{"compound": "AgCuAl2S4", "space_group": "#121", "method": "DFT-r2SCAN", "remark": "no self-trapped carrier was found", "hole self-trapping energy [eV]": 0.00}
{"compound": "Ag7AsS6", "space_group": "#198", "method": "DFT-r2SCAN", "remark": "no self-trapped carrier was found", "hole self-trapping energy [eV]": 0.00}
{"compound": "CuZn2AlSe4", "space_group": "#121", "method": "r²SCAN+rVV10", "remark": "no self-trapped carrier was found", "hole self-trapping energy [eV]": 0.00}
{"compound": "AgIn2SbTe2", "space_group": "#119", "method": "DFT-r2SCAN", "remark": "no self-trapped carrier was found", "hole self-trapping energy [eV]": 0.00}
{"compound": "orthorhombic perovskite CaTiO3", "method": "DFT-r2SCAN", "hole self-trapping energy [eV]": 0.47, "depth of the self-trapped hole's level [eV]": 1.37}
{"compound": "Cd4ZnS5", "space_group": "P63mc", "method": "DFT-r2SCAN", "remark": "no self-trapped carrier was found", "hole self-trapping energy [eV]": 0.00}
{"compound": "Cu2InBTe4", "space_group": "#82", "method": "DFT-r2SCAN", "remark": "no self-trapped carrier was found", "hole self-trapping energy [eV]": 0.00}
{"compound": "CuPtPS2", "space_group": "#36", "method": "r²SCAN+rVV10", "remark": "no self-trapped carrier was found", "hole self-trapping energy [eV]": 0.00}
{"compound": "Ag(TeO3)Cl", "space_group": "#2", "method": "r²SCAN+rVV10", "remark": "no self-trapped carrier was found", "hole self-trapping energy [eV]": 0.00}
{"compound": "MgB2O4", "space_group": "P21/c", "method": "DFT-r2SCAN", "hole self-trapping energy [eV]": 1.029, "depth of the self-trapped hole's level [eV]": 2.74}
{"compound": "Zn3WN4", "space_group": "Pmn21", "method": "r²SCAN+rVV10", "remark": "no self-trapped carrier was found", "hole self-trapping energy [eV]": 0.00}
{"compound": "YInSe3", "space_group": "#62", "method": "r²SCAN+rVV10", "remark": "no self-trapped carrier was found", "hole self-trapping energy [eV]": 0.00}
{"compound": "Na3SiO3(NH2)", "space_group": "P-1", "method": "DFT-r2SCAN", "hole self-trapping energy [eV]": 0.93, "depth of the self-trapped hole's level [eV]": 2.37}
{"compound": "Ca4Sb2S", "space_group": "#122", "method": "r²SCAN+rVV10", "remark": "no self-trapped carrier was found", "hole self-trapping energy [eV]": 0.00}
{"compound": "BaCu2SnS4", "space_group": "P3121", "method": "DFT-r2SCAN", "remark": "no self-trapped carrier was found", "hole self-trapping energy [eV]": 0.00}
{"compound": "Ga3AlP4", "space_group": "#215", "method": "DFT-r2SCAN", "remark": "no self-trapped carrier was found", "hole self-trapping energy [eV]": 0.00}